Simulation summary

Formula; Space group; Case; Method; Result
MoN (molybdenum mononitride); P6_3/mmc; at p = 4.5 GPa; DFT (r2SCAN); density of states within about 0.2 eV of the Fermi energy 0.355 states/eV per atom
Ga2Mg2SrZn2; R-3m; -; DFT (PBEsol); "density of states within about 0.2 eV of the Fermi energy 0.273 states/eV per atom; Hill shear modulus 39.91 GPa; Hill-averaged Young's modulus 94.85 GPa; elastic tensor component C11 125.5 GPa; elastic tensor component C12 30.79 GPa; elastic tensor component C13 19.17 GPa"